{"compound": "amorphous InGaZnO4 (cooled at 3 K/ps)", "system": "In atom (bonded to 5 O; to 6 O without the defect; 3.60 Å from the defect) at interstitial H (charge -1; as a hydroxyl; nearest metals Ga at 2.4 Å, Ga at 2.5 Å, Zn at 2.5 Å, Ga at 2.8 Å and In at 2.8 Å)", "method": "LAK on r²SCAN geometries", "remark": "such values missed their lab check, which had only other elements; a learned potential made the glass; the structure isn't a minimum in HSE06; metals trap two of the electrons, and in HSE06 such forms are almost never as stable as charge +1; includes a lasting rearrangement of the glass; the sign means little, as η is near 1", "¹¹⁵In quadrupolar coupling constant C_Q [MHz]": -146}